hexagonal TiSeTe [P63mc], using the ZrSeTe cell parameters / r2SCAN+D3(BJ) (remark: doubtful: the gap is so narrow that the bands may be crossed or inverted) / calculated band gap Eg 0.08 eV
tetragonal Rb2Ca2H4ClF [I4/mmm] / HSE06 / calculated band gap Eg 4.15 eV
trigonal YAgSeS [P3m1] / HSEsol / calculated band gap Eg 2.52 eV
rhombohedral CaYB2O6 [R-3], using the BaYB2O6 cell parameters / HISS / calculated band gap Eg 0.00 eV
rhombohedral Sc2SbAsO6 [R3m], (10-10)-plane biaxial strain: -0.8% / HSE06 / calculated band gap Eg 5.14 eV
tetragonal SrGaN [P4/nmm], uniaxially strained by -3% along [100], zero transverse strain / rev-vdW-DF2 / calculated band gap Eg 0.00 eV
trigonal BeMg3SeTe3 [P3m1] / HSE06 / calculated band gap Eg 2.70 eV
trigonal CaMg2P2 [P-3m1] / HSE06 / calculated band gap Eg 2.11 eV
tetragonal GaAl4P5 [I-4], (001)-plane biaxial strain: -1.6% / HSE06 / calculated band gap Eg 2.16 eV
MgHfF6 [Fm-3m] / TM / calculated band gap Eg 7.39 eV
orthorhombic Zn3S2Se [Pmn21] / TASK / calculated band gap Eg 3.20 eV
MoSnO4 [P213], +3% biaxial strain in the (001) plane, other dimensions held / HSE06 / calculated band gap Eg 4.04 eV
tetragonal magnesium selenide [P42/mnm], (100)-plane biaxial strain: -0.8% / r2SCAN / calculated band gap Eg 3.33 eV [measured: unstrained MgSe (zincblende, F-43m): band gap 4.0 eV]
HfPd6Cd [P4/mmm], on the lattice of HfPd6In / HISS / calculated band gap Eg 0.00 eV
Ba2CuZnGe2 [P-6m2] / LDA+SOC / calculated band gap Eg 0.00 eV
monoclinic Cs2RbInI4 [P2/m] / CAM-B3LYP / calculated band gap Eg 6.30 eV
orthorhombic Sr3Ga2SnPb [Imm2], using the Sr3Ga2SnGe cell parameters / HSE06 / calculated band gap Eg 0.00 eV
rhombohedral CdAlSbS [R3m] / HSE06 / calculated band gap Eg 1.02 eV
monoclinic Cu2B2S3Se [C2], (001)-plane biaxial strain: -2% / HSE06 / calculated band gap Eg 2.51 eV
rhombohedral ScAlN2 [R3m], 3 GPa / TASK / calculated band gap Eg 4.14 eV
orthorhombic Sr2Mg3O5 [Immm], -0.8% uniaxial strain parallel to [001] / HSE06 / calculated band gap Eg 3.35 eV
CeIrPt [Imma] / HSE06 / calculated band gap Eg 0.00 eV
CSe2 [Cmce] / HSE06+D3 / calculated band gap Eg 3.23 eV
rhombohedral Si3Ge3N8 [R-3m] / r2SCAN / calculated band gap Eg 2.27 eV